clean Ge(100)-p(2×2) with buckled dimers, surface Ge atom (bonded to 3 Ge, and to N of the adsorbate; 0.6 Å below the adsorbate-free surface's top heavy atom) beside the adsorbed product of the step Hf(NMe2)3* → Hf(NMe2)2* + NMe2* (earlier: Hf(NMe2)4 dissociates at its bond to NMe2), at a coverage of 0.78/nm² / HSE06 ΔSCF on r2SCAN+rVV10 geometries (remark: its lab check passed, but had no case like this; a 3p hole stands in for the 3d one; the product may have lower forms) / binding energy Eb of the germanium 3d5/2 level with respect to the vacuum level of the surface without adsorbates (calibrated to one measured line) 34.43 eV / ΔBE(Ge 3d5/2) vs. the substrate peak 0.61 eV
bare Si₀.₅Ge₀.₅(100) slab with surface dimers buckled in a p(2 × 2) pattern, surface Ge atom (bonded to 3 Si, and to B of the adsorbate; 0.4 Å below the adsorbate-free surface's top heavy atom) beside reacted BCl3 (split into BCl2 (on Ge) and Cl (on Si)), at a coverage of 0.82/nm² / HSE06 ΔSCF on r2SCAN+rVV10 geometries (remark: its lab check passed, but had no case like this; one random arrangement of the alloy; a 3p hole stands in for the 3d one; other products may be lower) / binding energy Eb of the germanium 3d5/2 level with respect to the vacuum level of the surface without adsorbates (calibrated to one measured line) 34.06 eV / ΔBE(Ge 3d5/2) vs. the substrate peak 0.12 eV